DFT results

Crystal	Symmetry	Theory	Calculated band gap [eV]
SnZn2La5	No. 140	HSE06 hybrid DFT	0.00